K2NiCl4 [I4/mmm], (001) face, 15.0 Å film
functional: r²SCAN+rVV10
electron affinity: 4.39 eV